DFT results

When an O atom (bonded to 4 Zn at 1.90 to 2.07 Å) in amorphous multicomponent oxide with In, Ga and Zn cations in a mole ratio of 5:1:6 (pristine structure from quench run 6) is calculated with r²SCAN with semicore states (remark: such values missed their lab check; a learned potential made the glass), the nuclear quadrupole coupling constant C_Q of ¹⁷O is -2.14 MHz.
We ran ωB97X-D3(BJ) on the transition structure for gas-phase silyl-group transfer between VOCl$_{3}$ and SiH$_{2}$Cl$_{2}$ to form VO(SiHCl$_{2}$)Cl$_{2}$ and HCl (on the S = 0 spin surface) and found that its magnitude of ν$_{imag}$ is 427 1/cm, its bond length d_V–H of the additional bond between the two reacting species is 1.94 Å, its Mayer bond index of the additional V–H bond joining the two reactants is 0.18, its bond length d_Cl–Si of the additional bond between the two reacting species is 2.77 Å, its Mayer bond index of the additional Cl–Si bond joining the two reactants is 0.19 and its net Hirshfeld charge on the first reactant moiety is -0.07 e.
When the ($\mathrm{Ca_{Al}}$ + $\mathrm{Ti_{Al}}$) complex in AlN (q = 0) is calculated with r²SCAN (remark: such values missed their lab check), the initial-state chemical shift of the nitrogen 1s binding energy for one atom 4.3 Å from the centre of the defect, referenced to the perfect lattice is 0.41 eV.
We ran LAK on r²SCAN geometries on an O atom (bonded to 3 In and 1 Zn; 3.43 Å from the defect) at interstitial H (charge +1; as a hydroxyl; nearest metals In at 2.4 Å, Zn at 2.4 Å, In at 2.7 Å, Zn at 2.7 Å and In at 2.7 Å) in amorphous indium-zinc oxide (1:1 In:Zn) (remark: such values missed their lab check; a learned potential made the glass; the sign means little, as η is near 1) and found that its nuclear quadrupole coupling constant C_Q of ¹⁷O is -1.44 MHz.
We ran PBEsol on rescaled r²SCAN geometries on the bound vacancy–fluorine pair in Re (P6$_{3}$/mmc) (F coordination: 3 Re, incl. E$_{f}$(vacancy), F source: F$_{2}$ gas) (remark: not checked against measurements) and found that its dissolution energy neglecting zero-point vibrations is 1.94 eV and its energy of dissolution (r2SCAN ZPVE included) is 1.97 eV.
We ran PBEsol ΔSCF on r²SCAN+rVV10 geometries on a surface Si atom (bonded to H, O and 2 C, and to B of the adsorbate; 1.5 Å below the adsorbate-free surface's top heavy atom) beside reacted BH3 (turned into CH6B (with CH3 from the slab, on Si)) on low-cristobalite SiO$_{2}$ (101) facet carrying trimethylsilyloxy groups at 2.4/nm² and OH at 2.4/nm² (adsorption density 0.61 nm⁻²) (remark: its lab check passed, but had no case like this; one of several forms of this termination; other products may be lower) and found that its Si 2p3/2 core ionization energy (relative to the vacuum level of the surface with no adsorbate, calibrated using one experimental peak) is 106.72 eV and its Si 2p3/2 relative binding energy (substrate line set to zero) is -0.87 eV.
We ran DD-r²SCAN on Bi on Ga's site in zinc-blende GaAs (F-43m) (net spin 1 μB at charge +1 and 0 μB at charge 0) (remark: such values missed their lab check) and found that its emission FWHM at 0 K for electron capture in charge state +1 is 0.11 eV and its photoluminescence linewidth at 0 K for recombination of a valence-band hole with the defect in charge state 0 is 0.11 eV.
We ran ωB97M-V/C-PCM//B3LYP-D4 on the aq. reaction yielding H$_{2}$O + Si(GeH$_{3}$)$_{3}$(OP(O)(OH)$_{2}$) from H$_{3}$PO$_{4}$ + Si(OH)(GeH$_{3}$)$_{3}$ (un-ionized molecules at 1 M in pure water, without explicit solvation) (remark: checked against only a few measurements) and found that its ΔG$_{rxn}$ at 25 °C is 11.8 kJ/mol.